Simulation summary

| Crystal | Symmetry | Method | Result |
|---|---|---|---|
| SrAuZn2Sn | #107 | r2SCAN | electrons per atom (filled shells, Sn 5p) 3.9; band centre from the Fermi level (filled shells, Sn 5p) -2.44 eV |
| TiRhPtAl | I-4m2 | r2SCAN | electrons per atom (filled shells, Ti 3d) 2.8; band centre from the Fermi level (filled shells, Ti 3d) -3.01 eV; electrons per atom (filled shells, Rh 4d) 8.4; band centre from the Fermi level (filled shells, Rh 4d) -3.36 eV; electrons per atom (filled shells, Pt 5d) 8.9; band centre from the Fermi level (filled shells, Pt 5d) -4.71 eV |
| Pd12PtBi3 | #123 | r2SCAN | states at Fermi level with spin-orbit coupling 0.47 per eV per atom |
| Co2FeGa | #123 | r2SCAN | elastic constant (C11) 360 GPa; elastic constant (C12) 81.9 GPa; elastic constant (C13) 159 GPa; elastic constant (C33) 258 GPa; elastic constant (C44) 151 GPa; elastic constant (C66) 64.0 GPa |
| SrCu2Al5 | #71 | r2SCAN | quadrupole coupling size (Cu) 2.73 MHz; highest NQR line (Cu) 1.37 MHz |
| C10H11NO8Zn | P21 | r2SCAN+rVV10 shifted to the HSE06 gap | onset of direct absorption at 1 per μm 3.69 eV; calculated onset above band gap 0.00 eV; onset of direct absorption at 10 per μm 3.70 eV; direct absorption at 589 nm 0.00 per μm; efficiency of an ideal solar cell 0.5 μm thick by direct absorption 0.6 % |
| GdYbRh2B2N2 | #99 | r2SCAN | states at the Fermi level per eV per atom of its element (Gd 5d) 0.18; states at the Fermi level per eV per atom of its element (Gd 4f) 0.021; states at the Fermi level per eV per atom of its element (Yb 5d) 0.14; states at the Fermi level per eV per atom of its element (Yb 4f) 3.39; states at the Fermi level per eV per atom of its element (Rh 4d) 0.39; states at the Fermi level per eV per atom of its element (B 2p) 0.19 |
| Sc8Ge3Te4S | #166 | r2SCAN | quadrupole coupling size (S) 0.457 MHz; highest NQR line (S) 0.229 MHz |